* Ge(100)-(2×1):H with one H per dimer atom, etch step (*Ge)2Ge(OH)2 + H2O(g) → (*Ge)Ge(OH)3 + *GeH (H2O breaking the Ge-Ge back bond; once the site has reacted with 1 H2O), in-plane cell area of 1.28 nm²: r2SCAN+rVV10 r(Ge–O) (newly formed bond, product) 1.79 Å, r(Ge–H) (newly formed bond, product) 1.54 Å